* non-crystalline In–Ga–Zn oxide with [In]:[Ga]:[Zn] = 3:1:2, Zn atom (bonded to 4 O; 3.16 Å from the defect) at interstitial H (charge -1; as a hydroxyl; nearest metals Ga at 2.4 Å, Ga at 2.5 Å, In at 2.6 Å, In at 2.7 Å and Zn at 3.2 Å): r2SCAN (remark: such values missed their lab check; a learned potential made the glass; it may ionize in a larger cell; metals trap two of the electrons, and in HSE06 such forms are almost never as stable as charge +1) quadrupole coupling C_Q of ⁶⁷Zn -16.1 MHz, field-gradient asymmetry η 0.87
* regular Si-Si bond with added F near the interface of SiO2 on Si0.75Ge0.25(001) strained to Si, 1.6 Å from interface 1 on the Si0.75Ge0.25 side: r2SCAN (remark: one site in one model; not checked against measurements) binding energy (positive if bound) relative to a free F atom (charge +1 before and after) 5.49 eV, binding energy (positive if bound) relative to a free F atom (Fermi level at the VBM of Si0.75Ge0.25) 4.17 eV, binding energy (positive if bound) relative to a free F atom (Fermi level at mid-gap of Si0.75Ge0.25) 3.88 eV
* monoclinic zirconium(IV) oxide, Ti_Zr–O_i pair, charge +1, spin 1/2, about C1 symmetry, nucleus: O with 2 Zr at 2.06 to 2.08 Å and 1 Ti at 2.10 Å, 3.2 Å from the atom with the most spin: PBEsol on HSE06 geometries isotropic ¹⁷O hyperfine coupling a -3.96 MHz, axial ¹⁷O hyperfine coupling b (A∥ = a + 2b) -3.68 MHz, net spin on the atom (in its Voronoi cell) 0.022 electrons
* monoclinic HfO2 (space group P21/c), Sr on Hf's site next to interstitial Cu, charge 0, spin 1/2, about C1 symmetry, nucleus: O with 1 Cu at 1.92 Å and 3 Hf at 2.13 to 2.20 Å, 1.92 Å from the atom with the most spin: HSE06 isotropic ¹⁷O hyperfine coupling a -34.1 MHz, axial ¹⁷O hyperfine coupling b (A∥ = a + 2b) -17.0 MHz, quadrupole coupling eQVzz/h of ¹⁷O -3.05 MHz, field-gradient asymmetry η 0.58, net spin on the atom (in its Voronoi cell) 0.092 electrons, net s spin on the atom (in its PAW sphere) 0.004 electrons
* hexafluorobutadiene adsorbed on fluorinated bixbyite In2O3(111), with 3.4 bridging F per nm², coverage 0.56 per nm², intact: r2SCAN+rVV10 (remark: electrons probably enter the slab's conduction band, so it's sensitive to the cell and method; a lower structure may have been missed; a bond of the surface opens) shortest bond from adsorbate C to surface O 1.32 Å, largest change in C-C bond length on adsorption 0.195 Å, largest change in C-F bond length on adsorption 0.094 Å
* reaction SiH2I2* → SiHI2* + H* on Ni-terminated δ-Ni2Si(100) (axes b < a < c) precovered with 5.7 CO per nm², 1.05 nm² surface supercell: harmonic transition-state theory on r2SCAN+rVV10//rev-vdW-DF2 (remark: the same calculation in rev-vdW-DF2 missed its lab check on clean surfaces' barriers; the layer rearranges into a higher form than its reference, and a lower one may exist; it may split as it lands; no saddle was found on the path) log10 of the forward rate constant in s⁻¹ (200 °C) 13.0, log10 of the forward rate constant in s⁻¹ (300 °C) 13.1, log10 of the forward rate constant in s⁻¹ (400 °C) 13.1
* Ga-Zn-O in the amorphous phase (Ga:Zn at. ratio 1:5), Zn atom (bonded to 4 O; 3.88 Å from the defect) at an O vacancy (charge 0; the missing O was bonded to 1 Ga and 3 Zn; nearest metals Ga at 1.4 Å, Zn at 1.7 Å, Zn at 2.0 Å, Zn at 2.3 Å and Zn at 3.4 Å): HSE06 on r2SCAN geometries (remark: such values missed their lab check; a learned potential made the glass) quadrupole coupling C_Q of ⁶⁷Zn -19.0 MHz
* the aqueous cleavage of the Si-O bond of Si(OH)3-OSi(OH)3 (a cluster model of SiO2) by HF, 4 further explicit waters, etchant at 1 mol/L, associative path: PBE0-D3(BJ)/SMD//B3LYP-D4 (remark: this method missed its lab check) Gibbs energy barrier at 25 °C (largest rise from the reactants or any minimum reached first) 54.3 kJ/mol, log10 of the Eyring rate per bond in s⁻¹ (25 °C, 1 mol/L of etchant) 3.3
* reaction H2O* → OH* + H* on Ru(0001) precovered with 1.3 COD per nm², 1.59 nm² cell, cod: 1,5-cyclooctadiene: rev-vdW-DF2 (remark: this method missed its lab check on clean surfaces' barriers; the clean surface's cell may differ in width) energy of the transition state less that on the clean surface, both relative to the gas -0.06 eV
* aluminium nitride (AlN), W_Al defect, spin state with total moment 2 μB for defect charge +1 and 3 μB for defect charge 0: HSE06 (remark: the spin is unsure) mass-weighted displacement ΔQ between the charge states (+1/0) 4.28 amu^½ Å, largest displacement of an atom between the charge states (+1/0) 0.29 Å
* interstitial H near the a-Y2O3/a-SiO2 interface, depth of 1.3 Å in amorphous SiO2 from interface 1, 1 O neighbor(s) in charge state +1, 1 Si neighbor(s) in charge state -1, EF = E_VBM of a-Y2O3, referenced to molecular H2: HISS (remark: one site in one model; not checked against measurements) formation energy (charge +1) -3.58 eV, formation energy (charge 0) 2.49 eV
* hydroxylated α-cristobalite SiO2(101) with 4.9 single silanols per nm², reaction O-Ni(iPr-amd)* + H2S → O-Ni(SH)* + HiPr-amd (co-reactant's ligand exchange; following O-H* + Ni(iPr-amd)2 → O-Ni(iPr-amd)* + HiPr-amd; the grafted Ni is bonded to one O and one OH of the surface; iPr-amd = N,N'-diisopropylacetamidinato), surface cell area 1.63 nm²: rev-vdW-DF2//r2SCAN+rVV10 (remark: r2SCAN+rVV10 missed its lab check on barriers; a lower path may exist; a spin crossing wasn't calculated; the reference surface isn't in its lowest form; the reference surface relaxed to a lower form) activation barrier (from the adsorbed state) 0.91 eV, transition-state energy (relative to the separated reactants) 0.19 eV, reverse barrier (from the adsorbed products) 0.95 eV, overall barrier (largest rise from any state to a later one, desorption included) 1.43 eV
* wolfram (W) (space group Im-3m, no. 229), free-standing (110) slab, 1.12 nm thick,, 5 atomic layers thick, top surface covered by an ordered oxygen overlayer at 7 atoms nm⁻²: r2SCAN height of O above the film's highest atom 1.16 Å, shortest distance from adsorbed O to W 2.01 Å
* clean (100) surface of TiN, surface N atom (bonded to 5 Ti, and to Ti of the adsorbate; level with the adsorbate-free surface's top heavy atom) beside the adsorbed product of the step Ti(OiPr)4 → Ti(OiPr)3* + OiPr*, at a coverage of 0.86/nm²: r2SCAN ΔSCF on r2SCAN+rVV10 geometries (remark: its lab check passed, but had no case like this; not fully relaxed in its magnetic state; the product may have lower forms) initial-state part of the N 1s shift (relative to the substrate's own line) 0.24 eV
* non-crystalline In–Ga–Zn oxide with [In]:[Ga]:[Zn] = 3:2:1, Zn atom (bonded to 4 O at 1.95 to 1.97 Å), defect-free, melt-quenched sample 3: LAK on r2SCAN geometries (remark: such values missed their lab check; a learned potential made the glass; the sign means little, as η is near 1) quadrupole coupling C_Q of ⁶⁷Zn 9.8 MHz
* As vacancy near the interface of In0.5Ga0.5As strained in-plane to the InP(001) lattice, 6.6 Å from interface 1 on the In0.5Ga0.5As side, at a site with 2 Ga and 2 In nearest neighbours: HSE06 (remark: one site in one model) net spin moment (charge state +3) 0.00 μB, shortest distance across the vacancy, In-In (charge state +3) 5.00 Å
* InAlP2 (space group P-4m2, no. 115), Bi_P defect: DD-RSH-CAM (remark: not converged with the cell's size) zero phonon line (electron capture at charge +1) 2.06 eV, relaxation energy (electron capture at charge +1) 0.26 eV, mean phonon energy (electron capture at charge +1) 29 meV, lower bound on the Huang Rhys factor (electron capture at charge +1) 9.0, classical barrier to nonradiative capture (electron capture at charge +1) 3.17 eV, emission peak if radiative (electron capture at charge +1) 1.81 eV
* praseodymium-doped ZrO2 in the polar Pca2_1 phase, Pr on 12.5% of cation sites with compensating V_O on 3.12% of O sites, zero external stress, one Zr28Pr4O62 SQS supercell, one domain, index 1 for the long axis and 3 for the polar axis, pointing along P relative to fluorite: HSE06 (remark: not checked against measurements; the polar phase is strongly distorted) elastic constant C44 68 GPa, elastic constant C55 53 GPa, elastic constant C66 74 GPa
* shorted capacitor of wurtzite Al0.67Sc0.33N (0001) on Pt(111) and under Hf-ended HfN(111), 8 cation planes thick, ordered alloy with zigzag chains of the rarer cation, fcc Pt and rock-salt HfN strained to fit the film, abrupt single-domain model, polarized toward the top interface: TASK on r2SCAN+rVV10 geometries (remark: the same calculation in HSE06 missed its lab check) electron barrier (interface that the polarization points away from) 2.12 eV, electron barrier (interface that the polarization points toward) 0.62 eV, hole barrier (interface that the polarization points away from) 1.50 eV, hole barrier (interface that the polarization points toward) 3.00 eV
* gallium monoarsenide (GaAs), Cl_As defect, spin state with total moment 1 μB for defect charge +1 and 0 μB for defect charge 0: DD-r2SCAN (remark: one charge is never the lowest (negative U); one vibration describes it poorly; from an extrapolated curve; such barriers missed their lab check, and real ones can be far lower) Marcus capture barrier (electron capture at charge +1) 0.08 eV, classical capture barrier from the configuration-coordinate curves (hole capture at charge 0) 0.03 eV, Marcus capture barrier (hole capture at charge 0) 0.00 eV
* adsorbate-free Mo(110), C atom (bonded to 3 H and C; one of 3 alike) of intact adsorbed (2,4-dimethylpentadienyl)(ethylcyclopentadienyl)ruthenium, at a coverage of 0.89/nm²: r2SCAN ΔSCF on r2SCAN+rVV10 geometries (remark: not checked against measurements; partly dissociated, with a bond stretched by over 18%; the hole is probably overscreened in this small cell; a charge-transfer final state, so the main line may lie higher) core-level C 1s binding-energy shift (relative to C bonded to 3 H and C in gaseous Ru(EtCp)(dmpd), C-C 1.50 Å, after adding the adsorbate-free surface's work function) 0.03 eV, final-state (screening) part of the C 1s shift (relative to C bonded to 3 H and C in gaseous Ru(EtCp)(dmpd), C-C 1.50 Å, after adding the adsorbate-free surface's work function) -1.36 eV
* the aqueous cleavage of the Si-N bond of SiF3-N(SiH3)2 (a cluster model of silicon nitride) by acid hydrolysis with H3O⁺, 2 further explicit waters, etchant at 1 mol/L, associative path: ωB97M-V/C-PCM//B3LYP-D4 (remark: this method missed its lab check) Gibbs energy of the fourth transition state relative to the separated reactants (Si-N breaks, 25 °C) 49.1 kJ/mol, Gibbs energy of the product complex relative to the separated reactants (25 °C) -16.6 kJ/mol
* gas-phase ligand exchange MoO2(acac)2 + SiH(CH3)3 → MoH(O)2(acac) + Si(CH3)3(OC(CH3)(CHC(CH3)(O))), acac: acetylacetonate: PBE0-D3(BJ)//ωB97X-D3(BJ) (remark: not checked against measurements) reaction enthalpy at 298 K 62.6 kJ/mol
* gas-phase protolysis WH2Cp2 + CH3C(O)OH → WH(CH3C(O)O)Cp2 + H2: transition-state theory with Eckart tunneling on ωB97M-V//ωB97X-D3(BJ) (remark: this method missed its lab check on rates) log10 of the rate constant in cm³ molecule⁻¹ s⁻¹ (100 °C, high-pressure limit) -36.6, log10 of the rate constant in cm³ molecule⁻¹ s⁻¹ (200 °C, high-pressure limit) -31.9, log10 of the rate constant in cm³ molecule⁻¹ s⁻¹ (300 °C, high-pressure limit) -28.8, log10 of the rate constant in cm³ molecule⁻¹ s⁻¹ (400 °C, high-pressure limit) -26.6